First-principles data

r²SCAN gives MgNi2O3 (C2/m, no. 12) (remark: doubtful: two programs disagree under PBEsol) an E − E(Immm ordering) of -2.749 meV/atom.